Task: estimate the r²SCAN+rVV10//rev-vdW-DF2 result for the elementary step HCOOH* → COOH* + H* on PF3-covered Mo(110) with 3.6 preadsorbed PF3 per nm² (1.12 nm² of surface per periodic cell) (remark: the same calculation in rev-vdW-DF2 missed its lab check on clean surfaces' barriers).
Answer: energy barrier for the surface reaction from the adsorbed initial state 0.47 eV, reverse activation barrier from the separately adsorbed products 0.90 eV and ΔΔE_TS (covered − clean, each vs. gas phase) -0.09 eV